Ce2Zn (C2/c); r2SCAN; density 7.83 g/cm³; energy above competing phases 17 meV/atom; cohesive energy 3.30 eV/atom; states at Fermi level 1.39 per eV per atom
Ag4Ba4Si2Te9 (Pbam, orthorhombic), neutral missing silver atom; r2SCAN; change of the net moment by a vacancy 0.00 μB
BiAg2Pd5 (I4/mmm, tetragonal); r2SCAN; computed band gap 0.0 eV
Hf4AlP (I422); r2SCAN; volume 19 Å³/atom